| formula | space group | case | theory | remark | surface formation energy [J/m²] |
|---|---|---|---|---|---|
| orthorhombic AgLa2N | Cmcm, #63 | (0 1 1)-oriented surface | r2SCAN | - | 0.8 |
| Ba4As2Se | I-42d | (001) surface | r2SCAN | may be polar | 0.6 |
| chalcopyrite ZnSiAs2 | I-42d | (110) surface | r2SCAN+rVV10 | - | 0.9 |
| Gd15LuCu16O48 | R3 | (0001) surface | r2SCAN | may be polar | 1.5 |
| orthorhombic CuPdY | Pmma, #51 | (0 1 3)-oriented surface | r2SCAN | - | 1.2 |
| cubic InNi4Gd | F-43m, #216 | (1 1 1)-oriented surface | r2SCAN | - | 1.7 |
| monoclinic AuNaO2 | P2_1/c, #14 | (1 0 0)-oriented surface | r2SCAN | may be polar | 1.8 |
| ilmenite TiCdO3 | R-3, #148 | (0001)-oriented surface | r2SCAN+rVV10 | - | 1.1 |
| cubic Zn16Cu7Hf6 | Fm-3m, #225 | (1 1 0)-oriented surface | r2SCAN | - | 1.7 |
| Ti2HgN | P63/mmc | (0001) surface | PBEsol | - | 1.8 |
| tetragonal AlIn2As3 | I-4m2, #119 | (1 1 0)-oriented surface | r2SCAN+rVV10 | - | 1.0 |
| sigma-phase Al4Ta11 | - | (1 1 0)-oriented surface | r2SCAN | - | 2.5 |
| cubic AlIrV6 | Pm-3, #200 | (1 1 0)-oriented surface | r2SCAN | - | 3.1 |
| orthorhombic Ag2MgCa6 | Immm, #71 | (0 1 1)-oriented surface | r2SCAN | - | 0.6 |
| trigonal Zr6O | P-31m, #162 | (2-1-12)-oriented surface | r2SCAN | - | 1.9 |
| CuAu-ordered InAlAs2 | P-4m2 | (001) surface | r2SCAN | - | 0.9 |
| CaCd3S4 | P-43m | (100) surface | r2SCAN+rVV10 | - | 0.7 |
| orthorhombic MoTaB3 | Cmcm, #63 | (1 3 1)-oriented surface | r2SCAN | - | 2.2 |
| trigonal FeLaTeO6 | P-31c, #163 | (10-11)-oriented surface | r2SCAN | may be polar | 1.2 |
| LaAu2Ga2 | P4/nmm | (102) surface | r2SCAN | - | 1.1 |
| orthorhombic CuZrHfSi4 | Cmcm, #63 | (1 5 0)-oriented surface | r2SCAN | - | 1.8 |
| monoclinic Zn16GeSi16Sb31 | C2, #5 | (0 0 1)-oriented surface | r2SCAN | - | 0.7 |
| trigonal CrTiAs2 | P-3m1, #164 | (20-21)-oriented surface | r2SCAN | - | 1.4 |
| NbReSi | Pnma | (101) surface | r2SCAN | - | 2.4 |